DFT results

crystal, space group, system, theory, result
triclinic La₂FeGeO₆, No. 2, -, r2SCAN+U, average vibrational frequency of the lanthanum atoms 126 cm^-1; average vibrational frequency of the iron atoms 224 cm^-1; average vibrational frequency of the germanium atoms 284 cm^-1; average vibrational frequency of the oxygen atoms 397 cm^-1
Ca4AsNSe, I4mm, electrons, r2SCAN with spin–orbit coupling, absolute Seebeck coefficient S(T = 300 K) at doping level N = 1e+18 cm⁻³ -394 μV K⁻¹; absolute Seebeck coefficient S(T = 300 K) at doping level N = 1e+19 cm⁻³ -205 μV K⁻¹; absolute Seebeck coefficient S(T = 300 K) at doping level N = 1e+20 cm⁻³ -65 μV K⁻¹